crystal	system	theory	remark	mean cation Bader charge in cation layer 7 (counted from the face with the higher vacuum level) [e]	mean cation Bader charge in cation layer 8 (counted from the face with the higher vacuum level) [e]
a free-standing (112) film of 8 cation layers cut from tetragonal (P42/nmc) Hf0.5Zr0.5O2	indexed on a 3.6 × 3.6 × 5.2 Å cell, Hf and Zr in alternate planes, with 5 H2O taken up on each face per 37 Å² cell	r²SCAN+rVV10	not checked against measurements; it may have no barrier to the lower form; some molecules are loosely bound and turn easily; sensitive to the arrangement of H; only metastable	2.67	2.70